With r²SCAN+rVV10 with HSE06 band edges, we obtain for the rhombohedral KLaO₂ (0001)/orthorhombic AlInN₂ (010) [wurtzite (10-10)] interface a hole barrier from KLaO₂ into AlInN₂ of 1.62 eV and an electron barrier from AlInN₂ into KLaO₂ of 4.24 eV.